Calculated properties

With r2SCAN, we obtain for Pt (platinum) [No. 166] ((0001) plane strained biaxially by +1%) an ε$_⊥$ (normal to the (0001) plane) of -1.221 %.

Calculations on ZrWSn2S8 [C2/m] with r2SCAN yield an atomic volume of 24 Å3/atom.